[GGA-PBEsol] tetragonal BaTiO3 (P4mm): CBM effective mass = 0.63 m_e [expt.: electron mass = 6.5 m_e]
[GGA-PBE] HfGeO4 (Cmmm): CBM effective mass = 0.33 m_e
[r²SCAN] K2PtC2 (P-3m1): CBM effective mass = 0.26 m_e
[PBE+D3] AlGaP2 (P-4m2), 4 + 4 superlattice: CBM effective mass = 0.37 m_e
[LDA] MoWSe2Te2 (P-6m2), 1 + 1 superlattice: CBM effective mass = 0.70 m_e
[GGA-PBE] defect chalcopyrite cadmium thioaluminate (I-4): CBM effective mass = 0.26 m_e
[GGA-PBE] In2GaAlO6 (R3): CBM effective mass = 0.22 m_e
[GGA-PBE] BST50 (BaSrTi2O6) (P4mm), 1 + 1 superlattice: CBM effective mass = 0.64 m_e
[PBE+D3(BJ)] 2H-tungsten diselenide: CBM effective mass = 0.45 m_e
[optB88-vdW] Si2TeS3 (C2): CBM effective mass = 0.52 m_e
[GLLB-SC] AlGaPAs (P-4m2), 4 + 4 superlattice: CBM effective mass = 0.34 m_e
[PBE+D3(BJ)] WSeS (P-6m2), 4 + 4 superlattice: CBM effective mass = 0.56 m_e